First-principles data

r2SCAN with HSE06 band edges run on lanthanum magnesium titanate (P2_1/c, monoclinic), O vacancy, 4e (0.33, 0.22, 0.04) (remark: further charges may be stable) finished: number of unpaired electrons in the +2 charge state = 0.00, number of unpaired electrons in the +1 charge state = 1, number of unpaired electrons in the 0 charge state = 0.00
r2SCAN+rVV10 run on tin monoxide(130) slab (Pmn2_1, orthorhombic), outermost layer O (out of SnO), subsurface Sn (out of SnO) and SnO, from the bulk band edges finished: ionisation energy = 5.1 eV [experiment: SnO (P4/nmm): ionisation energy 4.65 eV (film, p-type, measured in air, photoelectron spectroscopy in air)]